DFT results

Within DFT (PBEsol), CaLaAsSe (space group R3m) (remark: without LO-TO splitting) is found to have a highest phonon wavenumber at q = 0 (without LO–TO splitting) of 212 cm-1.
ZrNiSi (space group Imma) was studied in SevenNet-l3i5 (machine-learned potential) (remark: without LO-TO splitting), where its highest phonon wavenumber at q = 0 (without LO–TO splitting) equals 418 cm-1.
Cd2HgS2Te (space group Imm2) (+3% biaxial strain in the (010) plane, other dimensions held) was studied in DFT (PBEsol) (remark: without LO-TO splitting), where its highest phonon wavenumber at q = 0 (without LO–TO splitting) equals 250 cm-1.
Within DFT (PBEsol), Mo₃Ni (space group Pm3̄n) (remark: without LO-TO splitting) is found to have a highest phonon wavenumber at q = 0 (without LO–TO splitting) of 300 cm-1.
arsenopyrite-type RuSbTe (space group P2₁/c) was studied in DFT (r2SCAN) (remark: without LO-TO splitting), where its highest phonon wavenumber at q = 0 (without LO–TO splitting) equals 255 cm-1.
MnFe₂Pd₃ (space group P4/mmm) was studied in PET-OMat-S (machine-learned potential) (remark: not the ground state; without LO-TO splitting), where its highest phonon wavenumber at q = 0 (without LO–TO splitting) equals 232 cm-1.
Within hybrid DFT (HSE06), InGa₃PSb₃ (space group Pmm2) (remark: without LO-TO splitting) is found to have a highest phonon wavenumber at q = 0 (without LO–TO splitting) of 316 cm-1.
Sr₂Au (space group Cmce) was studied in PET-MAD-S 1.6 (machine-learned potential) (remark: without LO-TO splitting), where its highest phonon wavenumber at q = 0 (without LO–TO splitting) equals 113 cm-1.
Within DFT (PBEsol), In3Al2As4Sb (space group R3m) (on the lattice of Ga3Al2As4Sb) (remark: without LO-TO splitting) is found to have a highest phonon wavenumber at q = 0 (without LO–TO splitting) of 394 cm-1.
Within r²SCAN+rVV10, PbBr₃ (space group C2/m) (shear strain of +1.12% between the [100] and [010] directions) (remark: without LO-TO splitting) is found to have a highest phonon wavenumber at q = 0 (without LO–TO splitting) of 231 cm-1.
TlSe-type InGaTe₂ (at 4 gigapascals) was studied in DFT (LDA) (remark: without LO-TO splitting), where its highest phonon wavenumber at q = 0 (without LO–TO splitting) equals 224 cm-1.
TaWAu₈ (space group Cmmm) was studied in DFT (r2SCAN) (remark: without LO-TO splitting), where its highest phonon wavenumber at q = 0 (without LO–TO splitting) equals 169 cm-1.
Within DFT (r2SCAN), ZrAuIn (space group F4̄3m) (remark: without LO-TO splitting) is found to have a highest phonon wavenumber at q = 0 (without LO–TO splitting) of 175 cm-1.
Al₂In₂N₂PAs (space group Pmm2) was studied in HISS (remark: without LO-TO splitting), where its highest phonon wavenumber at q = 0 (without LO–TO splitting) equals 586 cm-1.
Within HISS, CdSiGeO₅ (space group C2/c) (remark: without LO-TO splitting) is found to have a highest phonon wavenumber at q = 0 (without LO–TO splitting) of 967 cm-1.
Within DFT (r2SCAN), GaAl₂As₃ (space group I4̄m2) (at 2 gigapascals) (remark: without LO-TO splitting) is found to have a highest phonon wavenumber at q = 0 (without LO–TO splitting) of 404 cm-1.
Within BEEF-vdW, W₂VMo (space group Fm3̄m) (remark: without LO-TO splitting) is found to have a highest phonon wavenumber at q = 0 (without LO–TO splitting) of 286 cm-1.
Hg₃S₂Se (space group P6₃mc) was studied in DFT (r2SCAN) (remark: without LO-TO splitting), where its highest phonon wavenumber at q = 0 (without LO–TO splitting) equals 269 cm-1.
Within DFT (r2SCAN), TiGeO₄ (space group I4₁/a) (remark: without LO-TO splitting) is found to have a highest phonon wavenumber at q = 0 (without LO–TO splitting) of 811 cm-1.
Within DFT (PBEsol), AlTaPt₂ (space group Pmm2) (remark: without LO-TO splitting) is found to have a highest phonon wavenumber at q = 0 (without LO–TO splitting) of 265 cm-1.
Pb₃SnSeTe₃ (space group P4/mmm) was studied in DFT (r2SCAN) (remark: without LO-TO splitting), where its highest phonon wavenumber at q = 0 (without LO–TO splitting) equals 120 cm-1.
BaTa2O6 (space group P4/mmm) was studied in DFT (r2SCAN) (remark: without LO-TO splitting), where its highest phonon wavenumber at q = 0 (without LO–TO splitting) equals 889 cm-1.
L12 MnPt₃ (space group Pm3̄m) (+2% biaxial (111) strain at constant perpendicular cell length) was studied in MACE-MPA-0 (machine-learned potential) (remark: without LO-TO splitting), where its highest phonon wavenumber at q = 0 (without LO–TO splitting) equals 173 cm-1.
Within DFT (r2SCAN), In₂Al₂As₃Sb (space group Cm) (remark: without LO-TO splitting) is found to have a highest phonon wavenumber at q = 0 (without LO–TO splitting) of 348 cm-1.